Simulation summary

Q: What does r2SCAN give for Mn2HgGa in P4/mmm?
A: The shear modulus is 39 GPa and the Young's modulus (Y) is 102 GPa.

Q: What does LDA give for Th3SeS2 in P-3m1, No. 164?
A: The shear modulus is 39 GPa and the Young's modulus (Y) is 107 GPa.

Task: estimate the r2SCAN result for NbRe2Rh5 in Pmmn, No. 59.
Answer: shear modulus 163 GPa and Young's modulus (Y) 416 GPa

Q: What does r2SCAN give for Mn2PdPt in Cmmm, No. 65?
A: The shear modulus is 85 GPa and the Young's modulus (Y) is 217 GPa.